DFT results

When AsInO<sub>4</sub> (I4<sub>1</sub>/a, No. 88) is calculated with PBEsol, the mean electron mass is 0.20 m_e.
When NaGeSb (P63mc) is calculated with HSEsol+SOC, the mean electron mass is 0.23 m_e.
When GeI<sub>6</sub>TlY (P312, No. 149) is calculated with PBEsol, the mean electron mass is 0.72 m_e.
We ran PBEsol on CdSSeTeZn<sub>2</sub> (Cm, No. 8) and found that its mean electron mass is 0.09 m_e.